Compound, Case, Functional, Remark, Result
Ni at the coincidence interface of Ru(0001) with β-Si3N4(0001), "substituting on the most compressed Ru site, one solute atom per 1.58 nm², matched at 25:3 surface cells, rotated by 30°, Si3N4 strained by 2.6% and 2.6%", r²SCAN, "not checked against measurements; an idealized interface, with no sites tried inside the Si3N4", segregation energy relative to a substitutional site in bulk Ru (negative = favorable segregation) -0.39 eV
phosphorus segregated at the Ru(0001)∥O-terminated α-quartz SiO2(0001) coincidence interface, "one solute atom per 0.82 nm², matched at 13:4 surface cells, rotated by 13.9°, SiO2 strained by -0.9% and -0.9%", RPBE, "not checked against measurements; an idealized interface, with no sites tried inside the SiO2", "impurity segregation energy from substitutional solution in bulk ruthenium, energetically most favourable site (negative if bound) -1.85 eV"
Ru(0001)/double-layer graphene coincidence interface containing Co, "substituting on the most open Ru site, one solute atom per 0.82 nm², matched at 13:16 surface cells, rotated by 13.9°, graphene strained by -1% and -1%", r2SCAN+rVV10, "not checked against measurements; an idealized interface, with no sites tried inside the graphene", segregation energy relative to a substitutional site in bulk Ru (negative = favorable segregation) -0.57 eV
Co-doped coincidence interface between Ru(0001) and Ti(0001), "substituting on the most open Ru site, one solute atom per 1.01 nm², matched at 16:13 surface cells, rotated by 13.9°, Ti strained by 2.2% and 2.2%", r²SCAN, "not checked against measurements; an idealized interface, with no sites tried inside the Ti", segregation energy relative to a substitutional site in bulk Ru (negative = favorable segregation) -0.53 eV
W at the Σ13 (31-40)[0001] symmetric tilt grain boundary in hcp Ru, "substituting for Ru 2.5 Å from the boundary plane, one solute atom per 0.83 nm²", r²SCAN, this method missed its lab check, segregation energy relative to a substitutional site in bulk Ru (negative = favorable segregation) -0.21 eV
interfacial W at coincident Ru(0001)/w-AlN(000-1) (N-terminated), "one solute atom per 0.76 nm², matched at 4:3 surface cells, rotated by 30°, AlN strained by 0.5% and 0.5%", GGA-PBEsol, "not checked against measurements; an idealized interface, with no sites tried inside the AlN", "impurity segregation energy from substitutional solution in bulk ruthenium, energetically most favourable site (negative if bound) -0.57 eV"
Mo at the coincidence interface of Ru(0001) with Ta-terminated WC-type TaN(0001), "substituting on the most compressed Ru site, one solute atom per 1.01 nm², matched at 16:13 surface cells, rotated by 13.9°, TaN strained by 2.2% and 2.2%", r²SCAN, "not checked against measurements; an idealized interface, with no sites tried inside the TaN", segregation energy relative to a substitutional site in bulk Ru (negative = favorable segregation) 0.08 eV
"Ti at the Ru/TiN coincidence phase boundary, (0001) plane of Ru against the N-terminated (111) plane of TiN", "substituting for Ru 0.5 Å from the interface plane, one solute atom per 1.01 nm², matched at 16:13 surface cells, rotated by 13.9°, TiN strained by 0.3% and 0.3%", r²SCAN, "not checked against measurements; an idealized interface, with no sites tried inside the TiN", segregation energy relative to a substitutional site in bulk Ru (negative = favorable segregation) -1.45 eV
"Mn-segregated Ru(0001)/3C-SiC(111) coincidence interface, Si-terminated", "one solute atom per 0.76 nm², matched at 4:3 surface cells, rotated by 30°, SiC strained by 1.4% and 1.4%", RPBE, "not checked against measurements; an idealized interface, with no sites tried inside the SiC", "impurity segregation energy from substitutional solution in bulk ruthenium, energetically most favourable site (negative if bound) -0.32 eV"
Ru(0001)/bcc Ta(110) CSL heterointerface containing Ti, "substituting on the most open Ru site, one solute atom per 0.76 nm², matched at 6:5 surface cells, rotated by 19.5°, Ta strained by 0.2% and -1.8%", r²SCAN, "not checked against measurements; an idealized interface, with no sites tried inside the Ta", segregation energy relative to a substitutional site in bulk Ru (negative = favorable segregation) 0.24 eV